First-principles data

TiCrCSi (space group #160), at 6 gigapascals; r²SCAN; volume 11 Å³ per atom
LaPt5 (space group #191), +1.6% [1-100] uniaxial strain; r²SCAN; energy relative to the unstrained cell 2.755 meV/atom; uniaxial stress, positive in tension 2.825 GPa
SnSi5 (space group #44), at 0.5 gigapascals; revTPSS (remark: doubtful: the gap is so narrow that the bands may be inverted); mean electron mass 0.26 electron masses
SnGeSSe (space group Pm); HSE06@PBE; calculated band gap 1.0 eV
Cd3PAs (space group #67); LDA; density of states within about 0.2 eV of the Fermi level 0.219 states/eV per atom
Au (space group #225); optB88-vdW; density of states within about 0.2 eV of the Fermi level 0.292 states/eV per atom; mean Fermi velocity 13.27 10⁵ m/s; shear modulus (Hill average) 16.93 GPa; Young's modulus (Hill average) 48.88 GPa; elastic constant C11 156.6 GPa; elastic constant C12 137.4 GPa [measured: shear modulus = 27 GPa (fcc), Young's modulus = 80 GPa, C11 = 194 GPa (single crystal), C12 = 157 GPa (single crystal, 298 K, adiabatic)]
TaVO4 (space group Cmmm); rSCAN (remark: not the ground state); net moment 0.0 μB per atom
Ga3Al3P5As (space group #25); MACE-MPA-0 (machine-learned potential); energy of formation -0.5 eV per atom
NiO (space group Fm-3m), +1.5% biaxial strain in the (001) plane, other dimensions held; rev-vdW-DF2 (remark: not the ground state); mean distance to the nearest neighbour 2.076 Å; shortest distance from Ni to its first shell of neighbours 2.076 Å; longest distance from Ni to its first shell of neighbours 2.107 Å
Nb2Mo3 (space group #139); r²SCAN; density 9.536 g/cm³; mean distance to the nearest neighbour 2.759 Å; lattice constant a 3.198 Å; lattice constant c 16.13 Å; mean distance from the Mo site to its 8 nearest neighbours 2.757 Å
Sn2HfTiO6 (space group Pmm2), on the lattice of Pb2HfTiO6; PBE; mean distance to the nearest neighbour 2.021 Å; mean distance from the Sn site to its 8 nearest neighbours 2.681 Å
LiSbTe2 (space group R-3m); LDA; energy of formation -0.5 eV per atom
Er2TcCo3 (space group P63/mmc); PBE; volume 16 Å³ per atom
LaFeSi (space group #129), -1.5% [001] uniaxial strain; PBEsol (remark: without LO-TO splitting); top optical phonon 387 cm⁻¹
TaNbSi2 (space group #166); PBEsol; volume 17 Å³ per atom
MgAl2ZrO6 (space group #155); PBEsol; hole mass (harmonic mean over directions) 0.860 m_e
InAl3O6 (space group #8), +1% (001) biaxial strain; PBE+D3(BJ); volume 11 Å³ per atom
Ga2AlAs3 (space group P3m1), -0.8% biaxial strain in the (10-10) plane; PBE; volume 24 Å³ per atom
GaCoO3 (space group #221); PBEsol; energy of formation -0.7 eV per atom
Ba2SnRuO6 (space group #123); PBE (remark: doubtful); density of states within about 0.2 eV of the Fermi level 0.330 states/eV per atom; largest spin moment on one atom 1.294 μB
Pd (space group #225); PW91; bulk modulus 173 GPa [measured: bulk modulus = 180.8 GPa (fcc)]
Pb3S2Se (space group #139); PBE; calculated band gap 0.3 eV
CuAu-ordered GaAlN2 (space group #115), uniaxially strained by -3% along [001], zero transverse strain; HSE06; calculated band gap 4.4 eV
In5BP6 (space group #8); LDA; hole mass (harmonic mean over directions) 0.171 m_e